DFT results

| crystal | space group | system | theory | remark | formation enthalpy [eV] |
|---|---|---|---|---|---|
| Sc4ZrCu5 | P4/mmm, No. 123 | V_Zr^×, 40-atom simulation cell, with respect to the elemental phases | PET-OMat-S (machine-learned potential) | - | 1.90 |
| Mg2RhSi | P63/mmc, No. 194 | V_Mg^×, 32-atom simulation cell, with respect to the elemental phases | r²SCAN+D3(BJ)-ATM | - | 1.13 |
| MgCd2Zn3S6 | Cm, No. 8 | F_i^×, 36-atom simulation cell, with respect to the elemental phases | PBEsol | - | -2.04 |
| InAl5N3As3 | Cm, No. 8 | V_As^× (site 1 of 3), 36-atom simulation cell, with respect to the elemental phases | r²SCAN | - | 2.17 |
| Sr2MgPt4Ga3 | P-4m2, No. 115 | Pt_Ga^× (8-fold site), 40-atom simulation cell, with respect to the elemental phases | r²SCAN+SOC | doubtful: it includes the strain energy of another functional's geometry | 0.45 |
| ordered Mg0.625Cd0.375S | P-4, No. 81 | Mg_i^×, 32-atom simulation cell, with respect to the elemental phases | WC | doubtful: it includes the strain energy of another functional's geometry | 1.99 |
| cadmium(II) oxide (CdO) | P63mc, No. 186 | H_i^×, in the oxygen-rich limit, using a cell of 32 atoms | MACE-MPA-0 (machine-learned potential) | - | -0.48 |
| AuAg4In7 | Amm2, No. 38 | V_In^× (6-fold site), 24-atom simulation cell, with respect to the elemental phases | rev-vdW-DF2 | doubtful: it includes the strain energy of another functional's geometry | 0.71 |
| Ta4WC2N3 | P3m1, No. 156 | C_i^×, 40-atom simulation cell, with respect to the elemental phases | PBEsol | - | 4.91 |
| BaSn2Ge2 | I4/mmm | neutral C interstitial, 25-atom cell, from the pure elements | r²SCAN | - | 2.25 |
| Ca2GeP2 | Cmc21, No. 36 | V_P^× (5-fold site), 30-atom simulation cell, with respect to the elemental phases | r²SCAN | - | 1.88 |
| Ge4SiC | I-4m2, No. 119 | Si_Ge^× (next to 2 Ge and 2 Si), 30-atom simulation cell, with respect to the elemental phases | AM05 | doubtful: it includes the strain energy of another functional's geometry | -0.11 |
| Ca2PdCuAl4 | Amm2, No. 38 | V_Pd^×, 32-atom simulation cell, with respect to the elemental phases | r²SCAN | - | 2.85 |
| Zn7S2Te5 | R3m, No. 160 | V_S^× (site 2 of 2), 42-atom simulation cell, with respect to the elemental phases | BEEF-vdW | doubtful: it includes the strain energy of another functional's geometry | 3.03 |
| GaAl3P2As2 | R3m, No. 160 | Cu_i^×, 32-atom simulation cell, with respect to the elemental phases | optPBE-vdW | doubtful: it includes the strain energy of another functional's geometry | 2.26 |
| La3Pd | Cmcm, No. 63 | La_Pd^×, in the palladium-rich limit, using a cell of 24 atoms | r²SCAN | - | 2.64 |
| Cd4Sn5GeO16 | P-1, No. 2 | V_O^× (site 4 of 8), 52-atom simulation cell, with respect to the elemental phases | PBEsol | doubtful: the cell isn't fully relaxed | 3.25 |
| InGaAl2N4 | P3m1, No. 156 | Al_Ga^× (site 1 of 2), 48-atom simulation cell, with respect to the elemental phases | r²SCAN | - | -1.89 |
| VNi5 | Cmmm | neutral Ni vacancy (site 2 of 3), 36-atom cell, Ni-rich | r²SCAN+rVV10 | doubtful: it includes the strain energy of another functional's geometry | 1.83 |
| Pt4Ag5 | I4/mmm, No. 139 | V_Pt^×, in the silver-rich limit, using a cell of 27 atoms | HSE06 | doubtful: it includes the strain energy of another functional's geometry | 0.92 |
| natisite-type Na2TiGeO5 | - | V_Ti^×, 36-atom simulation cell, with respect to the elemental phases | HSE06 | doubtful: it includes the strain energy of another functional's geometry | 17.27 |
| Mo2CoAl9 | P1, No. 1 | V_Al^× (site 2 of 5), 36-atom simulation cell, with respect to the elemental phases | SCAN+rVV10 | doubtful: it includes the strain energy of another functional's geometry | 2.06 |
| Mg2ZrRh | P4mm | neutral Mg vacancy (12-fold site), 32-atom cell, from the pure elements | HSE06 | doubtful: it includes the strain energy of another functional's geometry | 1.39 |
| PtAgCu3 | I4mm, No. 107 | V_Cu^× (next to 9 Cu and 4 Pt), 45-atom simulation cell, with respect to the elemental phases | r²SCAN+D3(BJ) | - | 1.20 |
| Sr3Zn3Al | P-1 | neutral Sr vacancy (15-fold site), 28-atom cell, from the pure elements | r²SCAN | - | 2.13 |
| vanadium(III) fluoride (VF3) | Pm-3m, No. 221 | F_i^×, in the fluorine-rich limit, using a cell of 32 atoms | PBEsol | - | -0.40 |
| RaHN | I4mm, No. 107 | V_N^×, 24-atom simulation cell, with respect to the elemental phases | PBEsol | - | 1.49 |
| aluminium chloride (AlCl3) | R-3, No. 148 | V_Cl^×, in the aluminum-rich limit, using a cell of 32 atoms | HSE06+D3(BJ) | doubtful: it includes the strain energy of another functional's geometry | 2.09 |
| Ti4NbMo3C4 | R3m | neutral C vacancy (next to 2 Mo, 1 Nb and 3 Ti), 24-atom cell, from the pure elements | r²SCAN+SOC | doubtful: it includes the strain energy of another functional's geometry | 2.08 |
| ordered Cd0.75Zn0.25Se | Amm2, No. 38 | V_Zn^×, 32-atom simulation cell, with respect to the elemental phases | PET-OMat-S (machine-learned potential) | - | 3.13 |
| La6Ga2NO | Fm-3m, No. 225 | La_i^×, 30-atom simulation cell, with respect to the elemental phases | HSE06 | doubtful: it includes the strain energy of another functional's geometry | 3.70 |
| K2CuPbN6O12 | Fmmm, No. 69 | Cu_i^×, 44-atom simulation cell, with respect to the elemental phases | optPBE-vdW | doubtful: it includes the strain energy of another functional's geometry | 1.33 |